We ran LAK on r2SCAN geometries on an O atom (bonded to 3 In and 1 Zn; 3.66 Å from the defect) at an O vacancy (charge 0; the missing O was bonded to 2 Ga and 3 Zn; nearest metals Zn at 1.7 Å, Ga at 1.7 Å, Ga at 2.3 Å, Zn at 2.4 Å and Zn at 2.5 Å) in underdense amorphous InGaZnO4 of density 5.53 g/cm³ (remark: such values missed their lab check; a learned potential made the glass; the sign means little, as η is near 1) and found that its nuclear quadrupole coupling constant C_Q of ¹⁷O is -2.93 MHz. We ran DFT (r2SCAN) on an O atom (bonded to 2 Ga and 2 Zn; 2.90 Å from the defect) at an O vacancy (charge 0; the missing O was bonded to 1 Ga and 2 Zn; nearest metals Ga at 1.6 Å, Zn at 1.6 Å, Zn at 2.8 Å, Zn at 3.0 Å and Zn at 3.3 Å) in amorphous oxide with a metal composition of In:Ga:Zn = 2:1:1 (remark: such values missed their lab check; a learned potential made the glass) and found that its nuclear quadrupole coupling constant C_Q of ¹⁷O is -2.36 MHz and its electric-field-gradient (EFG) asymmetry η is 0.81. When an O atom (bonded to 2 Ga and 1 Zn; 3.56 Å from the defect) at an O vacancy holding one H (charge -1; as H on metal; the missing O was bonded to 3 Ga; nearest metals Ga at 1.4 Å, Ga at 1.6 Å, Ga at 2.2 Å, Ga at 3.4 Å and Zn at 3.4 Å) in a-Ga-Zn-O (cation ratio Ga:Zn = 2:1) is calculated with LAK on r2SCAN geometries (remark: such values missed their lab check; a learned potential made the glass; metals trap two of the electrons, and in HSE06 such forms are almost never as stable as charge +1), the nuclear quadrupole coupling constant C_Q of ¹⁷O is 4.55 MHz. We ran DFT (r2SCAN) on an O atom (bonded to 4 In; 2.52 Å from the defect) at an O vacancy holding one H (charge -1; as H on metal; the missing O was bonded to 4 In; nearest metals Ga at 1.6 Å, In at 2.2 Å, In at 2.3 Å, In at 2.6 Å and In at 3.7 Å) in a-In-Ga-O (cation ratio In:Ga = 3:1) (remark: such values missed their lab check; a learned potential made the glass; it may ionize in a larger cell; metals trap two of the electrons, and in HSE06 such forms are almost never as stable as charge +1) and found that its nuclear quadrupole coupling constant C_Q of ¹⁷O is 3.00 MHz and its electric-field-gradient (EFG) asymmetry η is 0.59. We ran DFT (r2SCAN) on an O atom (bonded to 2 In and 1 Ga; 3.87 Å from the defect) at an O vacancy holding one H (charge -1; as H on metal; the missing O was bonded to 2 In and 2 Ga; nearest metals Ga at 1.9 Å, Ga at 2.4 Å, In at 2.5 Å, In at 2.6 Å and In at 2.7 Å) in a-In-Ga-O (cation ratio In:Ga = 1:2) (remark: such values missed their lab check; a learned potential made the glass; metals trap two of the electrons, and in HSE06 such forms are almost never as stable as charge +1) and found that its nuclear quadrupole coupling constant C_Q of ¹⁷O is 5.79 MHz and its electric-field-gradient (EFG) asymmetry η is 0.55. We ran HSE06 on r2SCAN geometries on an O atom (bonded to 2 In and 1 Ga; 3.34 Å from the defect) at interstitial H (charge -1; as a hydroxyl; nearest metals Ga at 2.4 Å, In at 2.5 Å, Ga at 3.0 Å, In at 3.3 Å and Ga at 3.3 Å) in amorphous oxide with a metal composition of In:Ga:Zn = 1:2:1 (remark: such values missed their lab check; a learned potential made the glass; metals trap two of the electrons, and in HSE06 such forms are almost never as stable as charge +1; includes a lasting rearrangement of the glass; the sign means little, as η is near 1) and found that its nuclear quadrupole coupling constant C_Q of ¹⁷O is 3.03 MHz. When an O atom (bonded to 3 In; 3.97 Å from the defect) at interstitial H (charge -1; as H on metal; nearest metals In at 1.8 Å, In at 2.0 Å, In at 2.8 Å, In at 3.0 Å and In at 3.4 Å) in amorphous oxide with a metal composition of In:Ga:Zn = 3:1:2 is calculated with DFT (r2SCAN) (remark: such values missed their lab check; a learned potential made the glass; usually not the lowest form at this charge; includes a lasting rearrangement of the glass), the nuclear quadrupole coupling constant C_Q of ¹⁷O is 5.76 MHz and the electric-field-gradient (EFG) asymmetry η is 0.34. When an O atom (bonded to 1 Ga and 3 Zn; 3.72 Å from the defect) at interstitial H (charge +1; as a hydroxyl; nearest metals Zn at 2.5 Å, Zn at 2.5 Å, Zn at 2.7 Å, Zn at 2.9 Å and Zn at 3.2 Å) in a-Ga-Zn-O (cation ratio Ga:Zn = 1:2) is calculated with DFT (r2SCAN) (remark: such values missed their lab check; a learned potential made the glass; includes a lasting rearrangement of the glass), the nuclear quadrupole coupling constant C_Q of ¹⁷O is 3.19 MHz and the electric-field-gradient (EFG) asymmetry η is 0.57. We ran DFT (r2SCAN) on an O atom (bonded to 3 In and 1 Ga at 2.03 to 2.29 Å) in a-In-Ga-O (cation ratio In:Ga = 1:1) (pristine structure from quench run 1) (remark: such values missed their lab check; a learned potential made the glass) and found that its nuclear quadrupole coupling constant C_Q of ¹⁷O is -1.71 MHz and its electric-field-gradient (EFG) asymmetry η is 0.85. We ran DFT (r2SCAN) on an O atom (bonded to 1 In and 2 Ga; 3.90 Å from the defect) at interstitial H (charge -1; as a hydroxyl; nearest metals Ga at 2.5 Å, In at 2.6 Å, Ga at 2.7 Å, Ga at 3.0 Å and Ga at 3.1 Å) in a-In-Ga-O (cation ratio In:Ga = 1:5) (remark: such values missed their lab check; a learned potential made the glass; metals trap two of the electrons, and in HSE06 such forms are almost never as stable as charge +1) and found that its nuclear quadrupole coupling constant C_Q of ¹⁷O is 5.41 MHz and its electric-field-gradient (EFG) asymmetry η is 0.22. We ran DFT (r2SCAN) on an O atom (bonded to 4 In at 2.10 to 2.40 Å) in amorphous oxide with a metal composition of In:Ga:Zn = 4:1:1 (pristine structure from quench run 3) (remark: such values missed their lab check; a learned potential made the glass; the sign means little, as η is near 1) and found that its nuclear quadrupole coupling constant C_Q of ¹⁷O is -2.95 MHz and its electric-field-gradient (EFG) asymmetry η is 0.93. We ran HSE06 on r2SCAN geometries on an O atom (bonded to 3 Ga; 2.56 Å from the defect) at an O vacancy holding two H (charge +2; as one H on metal and a hydroxyl; the missing O was bonded to 3 Ga; nearest metals Ga at 1.8 Å, Ga at 1.9 Å, Ga at 2.4 Å, Ga at 3.1 Å and Ga at 3.5 Å) in amorphous Ga2O3 (remark: such values missed their lab check; a learned potential made the glass) and found that its nuclear quadrupole coupling constant C_Q of ¹⁷O is 6.88 MHz. We ran HSE06 on r2SCAN geometries on an O atom (bonded to 1 In and 2 Zn; to 2 In and 2 Zn without the defect; 1.59 Å from the defect) at interstitial H (charge -1; as a hydroxyl; nearest metals In at 2.6 Å, Zn at 2.7 Å, In at 2.8 Å, Zn at 2.8 Å and Zn at 2.9 Å) in amorphous In-Zn oxide (In:Zn = 1:2) (remark: such values missed their lab check; a learned potential made the glass; metals trap two of the electrons, and in HSE06 such forms are almost never as stable as charge +1; includes a lasting rearrangement of the glass) and found that its nuclear quadrupole coupling constant C_Q of ¹⁷O is -2.95 MHz. We ran LAK on r2SCAN geometries on an O atom (bonded to 4 In and 1 Zn; 3.44 Å from the defect) at an O vacancy holding two H (charge +2; as one H on metal and a hydroxyl; the missing O was bonded to 4 In and 1 Zn; nearest metals Zn at 2.0 Å, In at 2.3 Å, In at 2.6 Å, In at 2.7 Å and In at 2.8 Å) in a-In-Zn-O (cation ratio In:Zn = 5:1) (remark: such values missed their lab check; a learned potential made the glass) and found that its nuclear quadrupole coupling constant C_Q of ¹⁷O is -1.97 MHz. When an O atom (bonded to 1 In, 1 Ga and 2 Zn; 3.10 Å from the defect) at an O vacancy holding two H (charge 0; as two H on metals; the missing O was bonded to 3 In and 1 Ga; nearest metals Ga at 1.9 Å, In at 2.3 Å, In at 2.3 Å, In at 2.4 Å and In at 3.5 Å) in amorphous oxide with a metal composition of In:Ga:Zn = 5:1:3 is calculated with DFT (r2SCAN) (remark: such values missed their lab check; a learned potential made the glass), the nuclear quadrupole coupling constant C_Q of ¹⁷O is 2.52 MHz and the electric-field-gradient (EFG) asymmetry η is 0.08. We ran LAK on r2SCAN geometries on an O atom (bonded to 3 In at 2.11 to 2.18 Å) in In2O3 (amorphous) (pristine structure from quench run 1) (remark: such values missed their lab check; a learned potential made the glass) and found that its nuclear quadrupole coupling constant C_Q of ¹⁷O is 4.25 MHz.